a-InGaZnO (In:Ga:Zn = 2:1:1), O atom (bonded to 1 In, 1 Ga and 2 Zn; 2.76 Å from the defect) at an O vacancy (charge 0; the missing O was bonded to 2 In and 1 Ga; nearest metals Ga at 1.6 Å, In at 1.9 Å, In at 2.6 Å, Zn at 2.7 Å and Zn at 2.9 Å) by r2SCAN (remark: not checked against measurements; a learned potential made the glass; with the core hole its sign may differ) => initial-state O 1s binding-energy shift (relative to its element's mean in the defect-free film) 0.83 eV, initial-state O 1s binding-energy shift (relative to the same atom without the defect) 0.27 eV
a shorted capacitor of tetragonal (P4mm) KNbO3 (001) between Ni-ended NiAl(001) electrodes, 17 cation planes thick, ending in NbO2, CsCl-type NiAl strained to fit the film, abrupt single-domain model by PBEsol on r²SCAN+rVV10 geometries (remark: not checked against measurements; sensitive to the k-mesh; carriers spilled into the film in r2SCAN+rVV10, so barriers and fields reflect a pinned band edge, not the interface) => out-of-plane electric field in the film (negative if it opposes the polarization) -1.1 MV/cm
amorphous-phase Ga2O3, Ga atom (bonded to 4 O; 3.54 Å from the defect) at an O vacancy holding two H (charge +2; as one H on metal and a hydroxyl; the missing O was bonded to 3 Ga; nearest metals Ga at 1.8 Å, Ga at 1.9 Å, Ga at 2.4 Å, Ga at 3.1 Å and Ga at 3.5 Å) by LAK on r²SCAN geometries (remark: such values missed their lab check; a learned potential made the glass) => quadrupole coupling C_Q of ⁷¹Ga 33.5 MHz
a-SiCN:H with 39 at.% H (modeled as Si36N22C28H54), reaction Si-H + H2 → Si-H + H2 of one molecule with one Si-H bond, for one reaction site picked to give a low-energy transition state, where H bonded to 1 Si is displaced from Si bonded to 1 H and 3 C, breaking a 1.48 Å bond by transition-state theory on r²SCAN+rVV10 (remark: not checked against measurements; the glass is a bond-switching model; other bonds change too; the highest of 2 saddles; rough, as the saddle's unstable mode wasn't resolved; no tunnelling or back reaction) => log10 of the prefactor in s⁻¹ (including the zero-point term, 900 °C) 11.0
isolated slab with 6 metal-atom layers built from bulk antipolar Pbca ZrO2 in the (100) orientation, indexing cell 10.1 Å × 5.3 Å × 5.1 Å, HF uptake of 2 per 27 Å² per side by one-shot HSE06 on r²SCAN+rVV10 orbitals and geometries (remark: not checked against measurements; sensitive to the arrangement of H) => change in ionisation energy from the bare film (from the bulk band edge, mean of both faces) 0.27 eV
SiMe3(NHSiMe3) adsorbed on Ge(100)-(2×1), with one H on each dimer atom, intact molecule, surface coverage 0.78 nm^-2 by ωB97M-V//r²SCAN+rVV10 (remark: not checked against measurements) => adsorption energy (negative if bound) -0.65 eV
Ti2AlN (space group #194), migration of the hydrogen interstitial by r2SCAN (remark: not checked against measurements) => migration barrier for diffusion in three dimensions (without zero-point energy) 2.99 eV, migration barrier for diffusion in three dimensions (with zero-point energy) 3.07 eV
Si(OEt)4 adsorbed on dried amorphous SiO2, with strained, exposed Si and 1.4 free OH per nm², intact molecule, surface coverage 0.69 nm^-2 by r²SCAN+rVV10 (remark: this method missed its lab check; one small patch, and a learned potential made the glass; the surface is metastable, as it has a lower form; at best metastable, as a reacted form is lower in r2SCAN+rVV10) => adsorption energy (negative if bound) -1.93 eV
gas-phase reaction [Lu(NEtMe)3]2 → 2 Lu(NEtMe)3 by PBE0-D3(BJ) (remark: not checked against measurements) => dissociation enthalpy at 298 K 255.1 kJ/mol, reaction entropy at 298 K and 1 bar 209 J/(mol K)
H-terminated Si(100)-(2×1) (one H per dimer atom), surface Si atom (bonded to 3 Si, and to Hf of the adsorbate; 0.2 Å above the adsorbate-free surface's top heavy atom) beside the adsorbed product of the step Si-H* + Hf(MeCp)2Me(OMe) → Si-Hf(MeCp)2(OMe)* + CH4, at a coverage of 0.85/nm² by PBEsol ΔSCF on r²SCAN+rVV10 geometries (remark: its lab check passed, but had no case like this; the product may have lower forms) => core-level Si 2p3/2 binding energy (from the vacuum level of the adsorbate-free surface, calibrated to one measured line) 103.75 eV, core-level Si 2p3/2 binding-energy shift (relative to the substrate's own line) -0.24 eV
SiFN(CH3)2 adsorbed at the (011) face of PtSi with Si termination (axis convention b < a < c) by RPBE//rev-vdW-DF2 (remark: the same calculation in rev-vdW-DF2 missed its lab check) => formation energy (against CH4(g), NH3(g), SiH4(g), HF(g) and H2(g)) 0.66 eV
O vacancy in the vicinity of the a-InGaZnO4/a-SiO2 interface, site in the amorphous InGaZnO4 film, 1.2 Å off interface 2, CN = 3 (In) by HSE06 (remark: one site in one model; this method missed its lab check) => isotropic In-115 hyperfine coupling of the atom with the most spin (charge state +1) 6804.7 MHz
a-InGaZnO (In:Ga:Zn = 1:4:1), O atom (neighbours Ga at 1.89 Å (which has 4 O), Ga at 1.90 Å (5 O), In at 2.18 Å (6 O)), melt-quench model no. 1, without defects by r2SCAN (remark: not checked against measurements; a learned potential made the glass) => initial-state O 1s binding-energy shift (relative to its element's mean in the defect-free film) 0.14 eV
reaction Ti(CH3CH(CH3)O)3(NH)* → Ti(CH3CH(CH3)OH)(CH3CH(CH3)O)2N* on N/Ti-terminated TiN(100) by harmonic transition-state theory on r²SCAN+rVV10//rev-vdW-DF2 (remark: the same calculation in rev-vdW-DF2 missed its lab check on barriers; no saddle, and the path may rise further) => log10 of the forward rate constant in s⁻¹ (200 °C) -6.0, log10 of the forward rate constant in s⁻¹ (300 °C) -2.9, log10 of the forward rate constant in s⁻¹ (400 °C) -0.7, log10 of the backward rate constant in s⁻¹ (300 °C) 11.6
low-density a-InGaZnO4 model with ρ = 4.75 g·cm⁻³, H atom (neighbours Ga at 1.56 Å (which has 3 O); nearest O at 2.70 and 2.84 Å) at an O vacancy holding one H (charge 0; as H on metal; the missing O was bonded to 2 In and 1 Ga; nearest metals Ga at 1.7 Å, In at 2.7 Å, Zn at 3.3 Å, Ga at 3.3 Å and In at 3.4 Å) by r2SCAN (remark: not checked against measurements; a learned potential made the glass) => isotropic ¹H hyperfine coupling 3.7 MHz, principal ¹H hyperfine value (smallest in size) 2.7 MHz, principal ¹H hyperfine value (middle in size) 3.1 MHz, principal ¹H hyperfine value (largest in size) 5.2 MHz
interstitial Mg atom in Si-rich hydrogenated amorphous silicon nitride (a-SiN:H) containing 13 at.% H, charge state +2, EF at midgap, averaged over the lowest-energy site of each cell by r2SCAN (remark: not checked against measurements; the glass is a bond-switching model) => solution energy (against bulk Mg) 0.79 eV, solution energy (against a free Mg atom) -0.92 eV
a-InGaZnO (In:Ga:Zn = 4:1:1), In atom (bonded to 6 O at 2.08 to 2.41 Å), melt-quench model no. 3, without defects by r2SCAN (remark: such values missed their lab check, which had only other elements; a learned potential made the glass) => quadrupole coupling C_Q of ¹¹⁵In -128 MHz, field-gradient asymmetry η 0.49
bare CoSi2(111), ending in a Si-Co-Si trilayer, surface Si atom (bonded to 3 Co and Si, and to N of the adsorbate; 0.1 Å above the adsorbate-free surface's top heavy atom) beside intact adsorbed Zr(NEtMe)4, coverage 0.91 per nm² by r²SCAN+rVV10 => shortest bond length Si-Co 2.27 Å, longest bond length Si-Co 2.30 Å, bond length Si-Si 2.61 Å, bond length Si-N (to the adsorbate) 1.87 Å
initially clean Al(111) after adsorption of 7.3 Cl atoms per nm², reaction Cl(g) → Cl(surface), surface area of 0.83 nm² per cell by rev-vdW-DF2//r²SCAN+rVV10 (remark: r2SCAN+rVV10 missed its lab check; a rebuilt layer, which a real surface needn't reach) => mean reaction energy (from zero up to this coverage) -3.63 eV
bixbyite In2O3 (space group #206), aluminum–carbon complex (Al_In–C_O), charge +2, on the In site with 6 O at 2.13 to 2.23 Å, atom: Al with 3 O at 1.77 to 1.78 Å, 1 C at 1.91 Å and 2 In at 2.85 to 2.87 Å, part of the defect by r²SCAN ΔSCF (remark: such values missed their lab check, which had only other elements) => core-level Al 2p binding-energy shift (relative to Al on In's site at charge 0) -0.03 eV, initial-state part of the Al 2p shift (relative to Al on In's site at charge 0) 0.18 eV, final-state (screening) part of the Al 2p shift (relative to Al on In's site at charge 0) -0.21 eV
cubic SrTiO3, cobalt at an interstitial site (Co_i), growth conditions chosen to minimise the dopant's formation energy, Co chemical potential 0 eV referenced to the element by r²SCAN with HSE06 band edges (remark: a lower state may be missing; not checked against measurements) => formation energy with Fermi level at valence band top (charge +5) -3.80 eV, formation energy with Fermi level at valence band top (charge +4) -4.06 eV, formation energy with Fermi level at valence band top (charge +3) -3.19 eV, formation energy with Fermi level at valence band top (charge +2) -1.75 eV, formation energy with Fermi level at valence band top (charge +1) 0.91 eV, formation energy with Fermi level in mid gap 1.58 eV
Ga(OH)2(H2O)-OGa(OH)2(H2O) + NH2OH(aq) (Ga–O cleavage, attack via the etchant's O, Ga2O3 cluster model), 3 extra explicit H2O, [etchant] = 1 M, incoming ligand coordinates to the metal first by PBE0-D3(BJ)/SMD//B3LYP-D4 (remark: this method missed its lab check; includes the metal's uptake of water; the metal may hold too few waters; forms with a further bridge, which can be much lower, were left out) => Gibbs energy of the product complex relative to the separated reactants (25 °C) -4.3 kJ/mol
decomposition Rh(CH2CHCH2)(CO)2* → Rh(CH2CCH2)(CO)2* + H* over MnP-structured RhSi (011), Si termination, axes b < a < c by rev-vdW-DF2 (remark: this method missed its lab check; the barrier may be too low, as DFT didn't follow the whole path) => activation barrier from the adsorbed reactant 1.81 eV, energy of the transition state relative to the gas-phase reactant -1.02 eV
a 5-layer stack of BN in Ab Bc Ca Bc Ca stacking, sites lettered from the bottom, anions in capitals by optB86b-vdW (remark: not checked against measurements) => spacing between the facing atomic planes of layers 1 and 2 (from the bottom) 3.258 Å, spacing between the facing atomic planes of layers 2 and 3 (from the bottom) 3.250 Å, spacing between the facing atomic planes of layers 3 and 4 (from the bottom) 3.247 Å, spacing between the facing atomic planes of layers 4 and 5 (from the bottom) 3.255 Å